Calculated properties

Crystal & Space group & expt. & Functional & Result \\
\hline
BP & P4_2/mnm & BP (cubic, F-43m): density 2.97 g/cm³ (theoretical density) & HSE06 & mass per unit volume 2.837 g/cm3; mean nearest-neighbour (NN) spacing 1.941 angstrom; lattice constant a 5.536 angstrom; unit-cell parameter c 3.192 angstrom; mean bond length between the B site and its 4 nearest neighbours 1.964 angstrom \\
ScTi5 & P-62m & - & r2SCAN & mass per unit volume 4.303 g/cm3; mean nearest-neighbour (NN) spacing 2.898 angstrom; lattice constant a 5.206 angstrom; unit-cell parameter c 4.675 angstrom; mean bond length between the Ti site and its 12 nearest neighbours 2.954 angstrom \\
Ga4NP3 & R3m & - & r2SCAN & mass per unit volume 4.455 g/cm3; mean nearest-neighbour (NN) spacing 2.204 angstrom; lattice constant a 3.706 angstrom; unit-cell parameter c 36.27 angstrom; mean radius of the first coordination shell around the gallium site 2.263 angstrom \\
LaCuZnGe2 & I-4m2 & - & r2SCAN & mass per unit volume 7.293 g/cm3; mean nearest-neighbour (NN) spacing 2.662 angstrom; lattice constant a 4.263 angstrom; unit-cell parameter c 10.35 angstrom; mean bond length between the Cu site and its 4 nearest neighbours 2.511 angstrom \\
Cu6In2N & Fm-3m & - & r2SCAN & mass per unit volume 8.729 g/cm3; mean nearest-neighbour (NN) spacing 2.197 angstrom; lattice constant a 7.805 angstrom; mean radius of the first coordination shell around the copper site 2.036 angstrom \\
InCu4Sn & F-43m & - & PBEsol & mass per unit volume 9.110 g/cm3; mean nearest-neighbour (NN) spacing 2.647 angstrom; lattice constant a 7.085 angstrom; mean bond length between the In site and its 16 nearest neighbours 2.970 angstrom \\
Sr3N2 & P-3m1 & - & r2SCAN & mass per unit volume 3.819 g/cm3; mean nearest-neighbour (NN) spacing 2.560 angstrom; lattice constant a 3.898 angstrom; unit-cell parameter c 9.615 angstrom; mean radius of the first coordination shell around the strontium site 2.657 angstrom \\
Rb4H2O2BrCl & Pm & - & r2SCAN & mass per unit volume 3.220 g/cm3; mean nearest-neighbour (NN) spacing 2.129 angstrom; lattice constant a 6.813 angstrom; unit-cell parameter b 4.460 angstrom; unit-cell parameter c 8.771 angstrom; angle β between the conventional lattice vectors a and c 108.1 degrees \\